Simulation summary

[DFT (r2SCAN)] RbK2TeH (space group No. 123), I_Te, site fraction 1/8: calculated largest Eg near the Fermi energy = 3.152 eV, calculated highest occupied to lowest unoccupied eigenvalue gap = 0.000 eV
[DFT-PBEsol] CaCuSb (space group No. 194), Se_Sb, site fraction 1/8: energy of substitution = -0.21 eV
[DFT (r2SCAN)] Y2Si2O7 (space group P21/m), Sb substituting for Si (site 1 of 2), 1 in 8: total spin moment per cell = 1 Bohr magnetons, largest on-site spin moment = 0.178 Bohr magnetons
[SCAN+rVV10] NaTaN2 (space group No. 122), Si_N, site fraction 1/16 (remark: doubtful: it includes the strain energy of another functional's geometry): energy of substitution = 5.12 eV